Computed values

When tetragonal Au3SnSb2 [No. 139] is calculated with PET-MAD-S 1.6 (machine-learned potential) (remark: without LO-TO splitting), the maximum zone-center phonon frequency (no LO-TO splitting) is 133 1/cm.